{"formula": "orthorhombic Pa1 Po2 Te3", "sg": "#63", "xc": "vdW-DF-cx", "density [g/cm³]": 8.94, "energy above competing phases [meV/atom]": 77, "states at Fermi level [per eV per atom]": 0.59}
{"formula": "Po3Se4", "sg": "R-3m", "xc": "r2SCAN+rVV10", "density [g/cm³]": 8.07, "energy above competing phases [meV/atom]": 90, "cohesive energy [eV/atom]": 2.57, "states at Fermi level [per eV per atom]": 0.54}
{"formula": "orthorhombic Al7 Li1 Ni6 Si2 Tb2", "sg": "#65", "xc": "DFT-r2SCAN", "density [g/cm³]": 5.74, "energy above competing phases [meV/atom]": 61, "states at Fermi level [per eV per atom]": 0.31}
{"formula": "HgAs2", "sg": "Pna21", "xc": "DFT-r2SCAN", "density [g/cm³]": 7.04, "cohesive energy [eV/atom]": 2.03}
{"formula": "CaLaInO2", "sg": "I4mm", "xc": "DFT-r2SCAN", "density [g/cm³]": 4.80, "energy above competing phases [meV/atom]": 270, "cohesive energy [eV/atom]": 5.22, "states at Fermi level [per eV per atom]": 0.27}
{"formula": "orthorhombic Cu1 Nb1 Te6 W2", "sg": "#36", "xc": "DFT-r2SCAN", "density [g/cm³]": 8.58, "energy above competing phases [meV/atom]": 82, "cohesive energy [eV/atom]": 4.17}
{"formula": "SiAsS", "sg": "P-1", "xc": "r2SCAN+rVV10", "density [g/cm³]": 3.22, "energy above competing phases [meV/atom]": 67, "cohesive energy [eV/atom]": 4.01}
{"formula": "Ti4B4CN", "sg": "R-3m", "xc": "DFT-r2SCAN", "density [g/cm³]": 4.77, "energy above competing phases [meV/atom]": 63, "cohesive energy [eV/atom]": 6.80, "states at Fermi level [per eV per atom]": 0.27}
{"formula": "Sr2HgGe", "sg": "Fm-3m", "xc": "DFT-r2SCAN", "density [g/cm³]": 6.26, "energy above competing phases [meV/atom]": 3, "cohesive energy [eV/atom]": 2.63}
{"formula": "triclinic I2 P1 Re2 S4", "sg": "#2", "xc": "vdW-DF-cx", "density [g/cm³]": 5.27, "energy above competing phases [meV/atom]": 39}
{"formula": "cubic Fe3 V1", "sg": "#225", "xc": "revTPSS", "density [g/cm³]": 8.09, "states at Fermi level [per eV per atom]": 0.48}
{"formula": "trigonal Ge2 Sn1 Te3", "sg": "#156", "xc": "r2SCAN+rVV10", "density [g/cm³]": 6.02, "energy above competing phases [meV/atom]": 39, "cohesive energy [eV/atom]": 3.28, "states at Fermi level [per eV per atom]": 0.08}
{"formula": "hexagonal Ga2 Ge1 Ni3", "sg": "#191", "xc": "DFT-r2SCAN", "density [g/cm³]": 7.75, "cohesive energy [eV/atom]": 4.22, "states at Fermi level [per eV per atom]": 0.533}
{"formula": "cubic Al1 Ca3 O1", "sg": "#221", "xc": "DFT-PBEsol", "density [g/cm³]": 2.48, "energy above competing phases [meV/atom]": 14, "states at Fermi level [per eV per atom]": 0.76}
{"formula": "orthorhombic Cu1 Hf1 Te3 Tl1", "sg": "#62", "xc": "r2SCAN+rVV10", "density [g/cm³]": 8.24, "energy above competing phases [meV/atom]": -8, "cohesive energy [eV/atom]": 4.07}
{"formula": "orthorhombic Mo1 N1 O1", "sg": "#31", "xc": "DFT-r2SCAN", "density [g/cm³]": 6.15, "energy above competing phases [meV/atom]": 189, "cohesive energy [eV/atom]": 5.51, "states at Fermi level [per eV per atom]": 0.37}
{"formula": "tetragonal F4 Fe3 O2", "sg": "#136", "xc": "r2SCAN+U", "density [g/cm³]": 4.51, "energy above competing phases [meV/atom]": 29}
{"formula": "MoO3", "sg": "P63/mcm", "xc": "r2SCAN+U", "density [g/cm³]": 3.94, "energy above competing phases [meV/atom]": 20, "experiment": "MoO3 (rhombic, Pnma): density = 4.7 g/cm³"}
{"formula": "Sc2TeS", "sg": "P63/mmc", "xc": "DFT-r2SCAN", "density [g/cm³]": 4.92, "energy above competing phases [meV/atom]": -25, "cohesive energy [eV/atom]": 5.07, "states at Fermi level [per eV per atom]": 0.31}
{"formula": "orthorhombic zinc silicon arsenide", "sg": "#33", "xc": "r2SCAN+rVV10", "density [g/cm³]": 4.75, "energy above competing phases [meV/atom]": 9, "cohesive energy [eV/atom]": 3.41, "experiment": "ZnSiAs2 (chalcopyrite, I-42d): density = 4.69 g/cm³ (pycnometric)"}
{"formula": "hexagonal Be1 Ge2 Os3 Sc3", "sg": "#189", "xc": "DFT-r2SCAN", "density [g/cm³]": 10.42, "energy above competing phases [meV/atom]": -26, "cohesive energy [eV/atom]": 5.99, "states at Fermi level [per eV per atom]": 0.64}
{"formula": "hexagonal C2 Hf1 Re1", "sg": "#194", "xc": "DFT-r2SCAN", "density [g/cm³]": 14.58, "cohesive energy [eV/atom]": 7.50, "states at Fermi level [per eV per atom]": 0.503}
{"formula": "orthorhombic La3 O3 Sb1", "sg": "#62", "xc": "DFT-r2SCAN", "density [g/cm³]": 6.25, "energy above competing phases [meV/atom]": 24, "cohesive energy [eV/atom]": 6.35}
{"formula": "PbAs2Te4", "sg": "C2/m", "xc": "r2SCAN+rVV10", "density [g/cm³]": 6.49, "energy above competing phases [meV/atom]": 37, "cohesive energy [eV/atom]": 2.86}